First-principles data

## IrCuAl<sub>2</sub> in Cmme
r2SCAN+rVV10 results
net magnetic moment μ: 0.0 μB per atom

## stannite Cu2ZnGeS4 in I-42m
r2SCAN+rVV10 results
net magnetic moment μ: 0.0 μB per atom

## CoSn<sub>2</sub> in I4/mcm
r2SCAN results
net magnetic moment μ: 0.0 μB per atom

## ordered K<sub>0.5</sub>Li<sub>0.5</sub>F in P4/nmm
r2SCAN+rVV10 results
net magnetic moment μ: 0.0 μB per atom

## MgZnS2 in I-42d
r2SCAN+rVV10 results
net magnetic moment μ: 0.0 μB per atom

## Dy1 Ru2 Si2 in I4/mmm
r2SCAN results
remark: 4f moments left out
net magnetic moment μ: 0.0 μB per atom

## SrMg<sub>8</sub>Cd<sub>23</sub>Se<sub>32</sub> in P-42m
HSEsol results
net magnetic moment μ: 0.0 μB per atom

## Sc4RhIn3 in Im-3m
r2SCAN results
net magnetic moment μ: 0.0 μB per atom

## MgZn<sub>23</sub>Ga<sub>24</sub>O<sub>24</sub>N<sub>24</sub> in Cm
r2SCAN results
net magnetic moment μ: 0.0 μB per atom

## Cd<sub>2</sub>AuGaTe<sub>2</sub>S<sub>2</sub> in Cm
r2SCAN+rVV10 results
net magnetic moment μ: 0.0 μB per atom

## CaCu3Sn4O12 in Im-3
r2SCAN+U results
net magnetic moment μ: 0.1 μB per atom

## V72ZnGe23N24 in Fmm2
r2SCAN results
remark: the magnetic order is undecided
net magnetic moment μ: 0.0 μB per atom

## Ti2Co11 in R-3m
r2SCAN results
net magnetic moment μ: 1.2 μB per atom

## Cd<sub>8</sub>Zn<sub>23</sub>CoTe<sub>32</sub> in P-42m
r2SCAN+rVV10 results
net magnetic moment μ: 0.0 μB per atom

## BaTaO<sub>2</sub>N in P4/mmm
r2SCAN+rVV10 results
net magnetic moment μ: 0.0 μB per atom

## K<sub>2</sub>GeTe<sub>4</sub> in P2<sub>1</sub>/c
r2SCAN results
net magnetic moment μ: 0.0 μB per atom

## ZnAlAsS in Pmm2
r2SCAN results
net magnetic moment μ: 0.0 μB per atom

## TlPaO<sub>3</sub> in Pm-3m
r2SCAN results
net magnetic moment μ: 0.0 μB per atom

## Y2S in P4/nmm
r2SCAN results
net magnetic moment μ: 0.0 μB per atom

## DyHfN2 in R-3m
r2SCAN results
remark: 4f moments left out
net magnetic moment μ: 0.0 μB per atom

## UIrGe in Pnma
r2SCAN+rVV10 results
net magnetic moment μ: 0.0 μB per atom

## Ti(CO3)2 in P21/c
HSE06 results
net magnetic moment μ: 0.0 μB per atom

## Na<sub>2</sub>Sm<sub>2</sub>Ti<sub>3</sub>O<sub>10</sub> in I4/mmm
r2SCAN results
remark: 4f moments left out
net magnetic moment μ: 0.0 μB per atom

## cubic antiperovskite Ba3SbN in Pm-3m
r2SCAN results
net magnetic moment μ: 0.0 μB per atom

## scheelite-type AgReO<sub>4</sub>
r2SCAN results
net magnetic moment μ: 0.0 μB per atom

## Ti<sub>3</sub>FeAs<sub>2</sub> in Pmc2<sub>1</sub>
r2SCAN results
net magnetic moment μ: 0.0 μB per atom

## Sc<sub>3</sub>MgAl in Cmcm
r2SCAN+rVV10 results
net magnetic moment μ: 0.0 μB per atom

## Y<sub>9</sub>Sb<sub>5</sub>O<sub>5</sub> in P4/n
r2SCAN+rVV10 results
net magnetic moment μ: 0.0 μB per atom

## Sm<sub>2</sub>CuS in Cmcm
r2SCAN results
remark: 4f moments left out
net magnetic moment μ: 0.0 μB per atom

## PbNi8Co3(PO4)8 in P1
r2SCAN+U results
remark: the magnetic order is undecided
net magnetic moment μ: 0.1 μB per atom

## Ca17MgGa18Se18S27 in P3m1
vdW-DF-cx results
net magnetic moment μ: 0.0 μB per atom

## B2 W<sub>0.5</sub>Mo<sub>0.5</sub>
r2SCAN results
net magnetic moment μ: 0.0 μB per atom